Computed values

The reaction O-H* + Si(OMe)4 → O-Si(OMe)3* + MeOH (first ligand exchange) on amorphous SiO₂ with 4.1 OH groups per square nanometer (1.45 nm² cell) was studied in r2SCAN+rVV10 (remark: one patch of a glass that a learned potential made), where its H-O distance at the transition state (a bond that the reaction forms, shorter of two) equals 1.16 Å, its H-O distance at the transition state (a bond that the reaction forms, longer of two) equals 1.22 Å, its Si-O distance at the transition state (a bond that the reaction forms) equals 1.88 Å, its O-H distance at the transition state (a bond that the reaction breaks, shorter of two) equals 1.19 Å, its O-H distance at the transition state (a bond that the reaction breaks, longer of two) equals 1.22 Å and its Si-O distance at the transition state (a bond that the reaction breaks) equals 1.78 Å.